First-principles data

## MgCeSn (space group I4/mmm), +1% biaxial strain in the (100) plane
PET-OMat-S (machine-learned potential) results
remark: without LO-TO splitting
top optical phonon: 212 cm⁻¹

## TaGaO4 (space group F-43m)
PET-OMAD-S (machine-learned potential) results
volume: 25 Å³ per atom